We ran DFT (PBEsol) on GaAlSe3 (space group Cc) and found that its ε_∞ (isotropic average) is 7.183 and its mean long-wavelength refractive index is 2.680. We ran DFT (PBEsol) on chalcopyrite CuAlSe2 (remark: doubtful) and found that its ε_∞ (isotropic average) is 8.362 and its mean long-wavelength refractive index is 2.892. In the lab, it shows an electronic permittivity of 6.3 (chalcopyrite, from refractive index squared) and a refractive index of 2.6 (chalcopyrite). We ran AM05 on Mg2V2O7 (space group C2/m) and found that its ε_∞ (isotropic average) is 4.335 and its mean long-wavelength refractive index is 2.082. We ran DFT (r2SCAN) on Ga5InN6 (space group P3m1) (remark: doubtful) and found that its ε_∞ (isotropic average) is 6.035 and its mean long-wavelength refractive index is 2.457.